rev-vdW-DF2 run on beryllium bromide [Pca2_1] finished: net spin moment = 0.00 Bohr magnetons per atom
DFT (r2SCAN) run on Fe4CoB3 [Cmcm] finished: net spin moment = 1.33 Bohr magnetons per atom